Calculations on YAl3O6 (space group No. 148) with r²SCAN yield an ε∞ (isotropic average) of 3.237, a zero-frequency electronic refractive index (directional average) of 1.799 and a birefringence Δn (ne − no) of -0.102. With PBEsol, we obtain for YAgSSe (space group No. 35) (+2.25% uniaxial strain along [010]) (remark: doubtful) an ε∞ (isotropic average) of 9.115 and a zero-frequency electronic refractive index (directional average) of 3.019. Calculations on CaBi2S4 (space group No. 12) with r²SCAN yield an ε∞ (isotropic average) of 6.719 and a zero-frequency electronic refractive index (directional average) of 2.592. Calculations on CdZn2SSe2 (space group Cm) with r²SCAN+D3(BJ)-ATM yield an ε∞ (isotropic average) of 6.161 and a zero-frequency electronic refractive index (directional average) of 2.482. Calculations on HfTi2SiC4 (space group No. 156) (+1.6% biaxial strain in the (0001) plane, other dimensions held) with r²SCAN (remark: doubtful) yield an ε∞ (isotropic average) of 13.86 and a zero-frequency electronic refractive index (directional average) of 3.723. Calculations on RbK3Na4S4 (space group I4mm) with r²SCAN yield an ε∞ (isotropic average) of 3.259, a zero-frequency electronic refractive index (directional average) of 1.805 and a birefringence Δn (ne − no) of 0.007. With PBEsol, we obtain for Zn4O3S (space group No. 121) (at 4 GPa) (remark: doubtful) an ε∞ (isotropic average) of 5.764 and a zero-frequency electronic refractive index (directional average) of 2.401. With GAM, we obtain for CsSrCO3F (space group P-6m2) an ε∞ (isotropic average) of 2.503, a zero-frequency electronic refractive index (directional average) of 1.582 and a birefringence Δn (ne − no) of -0.107. Calculations on barium metaniobate (space group No. 12) with PBEsol yield an ε∞ (isotropic average) of 4.224 and a zero-frequency electronic refractive index (directional average) of 2.055. Calculations on B2CO (space group No. 122) (at 10 GPa) with AM05 yield an ε∞ (isotropic average) of 5.090, a zero-frequency electronic refractive index (directional average) of 2.256 and a birefringence Δn (ne − no) of 0.018. Calculations on Ba2AuP (space group No. 225) with PBEsol (remark: doubtful) yield an ε∞ (isotropic average) of 20.10 and a zero-frequency electronic refractive index (directional average) of 4.483. Calculations on Ba4In2AlGaO10 (space group No. 44) with r²SCAN yield an ε∞ (isotropic average) of 3.853 and a zero-frequency electronic refractive index (directional average) of 1.963.